{"compound": "CdCl2-type CoCl₂", "space_group": "R-3m, #166", "system": "atomically thin sheet, 2-layer", "method": "rev-vdW-DF2", "largest single-site spin moment (m_max) [μB]": 2.482}
{"compound": "MgVO₃", "space_group": "Cmcm, #63", "method": "r²SCAN", "largest single-site spin moment (m_max) [μB]": 1.021}